{"compound": "Sr2SnO4 (strontium orthostannate)", "space_group": "Cmce", "system": "oxygen self-interstitial", "method": "DFT-HSE06", "E(+1/+2) - E_VBM [eV]": 0.16, "E_CBM - E(+1/+2) [eV]": 4.44, "E(0/+1) - E_VBM [eV]": 0.93, "E_CBM - E(0/+1) [eV]": 3.67, "E(-2/0) - E_VBM [eV]": 2.97, "E_CBM - E(-2/0) [eV]": 1.63}
{"compound": "Ag2BeSnSe4", "space_group": "I-4", "system": "substitutional aluminum impurity at the beryllium site", "method": "DFT-HSE06", "E(0/+1) - E_VBM [eV]": 1.42, "E_CBM - E(0/+1) [eV]": 0.02}
{"compound": "TiS2 (titanium disulfide)", "space_group": "R-3m", "system": "substitutional niobium impurity at the titanium site", "method": "r2SCAN+rVV10 with HSE06 band edges", "E(0/+1) - E_VBM [eV]": 0.59, "E_CBM - E(0/+1) [eV]": 0.06}
{"compound": "AgCu2PS4", "space_group": "I-42m", "system": "Cu on Ag's site", "method": "r2SCAN with HSE06 band edges", "E(-2/0) - E_VBM [eV]": 2.37, "E_CBM - E(-2/0) [eV]": 0.16}